Computed values

According to r2SCAN+rVV10, a Si atom (bonded to 2 C and 2 Cl) of intact adsorbed SiMe2Cl2 on Ru(0001) slab with an ordered (2×2) overlayer of O adatoms in threefold hcp positions (¼ monolayer) (coverage 0.99 per nm²) (remark: at best metastable, as a reacted form is lower) has a silicon–carbon bond length of 1.84 angstrom, a min. Si-Cl bond distance of 2.06 angstrom, a d_max(Si–Cl) of 2.13 angstrom and a vertical position with respect to the top non-H surface atom prior to adsorption of 2.8 angstrom.

According to r2SCAN+rVV10, a Si atom (in C3H9Si; bonded to 3 C, and to O of the surface) of the adsorbed product of the step O-H* + SiMe3(NMe2) → O-SiMe3* + HNMe2 on hydroxylated (0001) surface of wurtzite ZnO with 5.6 bridging OH groups per nm² (coverage 0.92 per nm²) (remark: the slab has an unscreened polarization field; the product may have lower forms) has a silicon–carbon bond length of 1.88 angstrom, an interatomic distance of the Si-O bond (adsorbate to substrate) of 1.63 angstrom and a vertical position with respect to the top non-H surface atom prior to adsorption of 1.6 angstrom.